DFT results

crystal  space group  system  theory  remark  result
Zr2CoPtCu2Al2  P-4m2  -  MACE-MPA-0 (machine-learned potential)  doubtful: the cell is unstable against strain in DFT  Hill-averaged shear modulus G_H 27.56 GPa; Young's modulus (Voigt–Reuss–Hill average) 78.02 GPa; C11 208.2 GPa; C12 106.1 GPa; C13 145.0 GPa; C33 175.8 GPa
MgHfNi4  F-43m  -  GGA-PBEsol  -  volume per atom 13 Å3/atom
Sn2ZrS6  -  freestanding sheet  GGA-PBEsol  -  IP 6.6 eV
ordered Hf0.5Ti1.5CoAu  Cm  at 15 GPa  r²SCAN  -  cell length a 10.63 Å; b 8.445 Å; cell parameter along the c axis 5.860 Å; density ρ 11.91 g/cm^3; nearest-neighbor distance averaged over all atoms 2.425 Å; shortest center-to-vertex distance in the Au coordination polyhedron 2.595 Å